Computed values

When Lu₄PO₄Cl (C2/m) is calculated with SevenNet-0 (machine-learned potential) (remark: without LO-TO splitting), the highest Γ-point phonon frequency is 556 1/cm.